When TaWMo4 [Cmmm] is calculated with PET-OMat-S (machine-learned potential), the formation energy is -0.09 eV/atom.
When Be3O4Zn [#121] is calculated with DFT (PBEsol), the formation energy is -2.43 eV/atom.
When Cr8HfTa3 [#115] is calculated with AM05 (remark: doubtful: it includes the strain energy of another functional's geometry), the formation energy is -0.12 eV/atom.
When Al2Co [P4/mmm] is calculated with DFT (r2SCAN), the formation energy is -0.37 eV/atom.
When Al3PSb2 [#44] is calculated with DFT (PBEsol), the formation energy is -0.24 eV/atom.
When CLu2S [#194] is calculated with DFT (r2SCAN), the formation energy is -1.59 eV/atom.
When Cd2HgSeTeS [C2] is calculated with DFT (PBEsol) (remark: doubtful: it relaxed to a cell whose proportions differ from the given one's by over 8%), the formation energy is -0.40 eV/atom.
When Zn6S3TeSe2 [C2] is calculated with revTPSS (remark: doubtful: it includes the strain energy of another functional's geometry), the formation energy is -0.61 eV/atom.
We ran hybrid DFT (HSE06) on Cd7MgSSe7 [#156] and found that its formation energy is -0.85 eV/atom.
When CsAlTe2 [Ama2] is calculated with LDA+SOC (remark: doubtful: it includes the strain energy of another functional's geometry), the formation energy is -0.75 eV/atom.
When Ca2CdZnSe2S2 [C2] is calculated with DFT-LDA (remark: doubtful: it includes the strain energy of another functional's geometry), the formation energy is -1.21 eV/atom.
When Mg4CoNiO6 [C2/m] is calculated with DFT (PBEsol), the formation energy is -2.02 eV/atom.